{"compound": "Ti2AlN", "space_group": "P63/mmc", "system": "Nb migration by the vacancy mechanism, on Al's site, paired with a vacancy of Al", "method": "DFT (r2SCAN)", "Nb magnetic moment at the saddle point [μB]": 0, "defect relaxation volume in the saddle-point configuration [Å³]": 4.2, "nearest niobium-titanium distance at the transition state [Å]": 2.79, "nearest niobium-aluminum distance at the transition state [Å]": 2.91}
{"compound": "intermetallic CuAl2", "space_group": "I4/mcm", "system": "Nb on the Cu site", "method": "DFT (r2SCAN)", "Nb site moment, m(Nb) [μB]": 0, "relaxation volume [Å³]": 14.4, "closest Nb-Cu contact [Å]": 2.57, "closest Nb-Al contact [Å]": 2.61}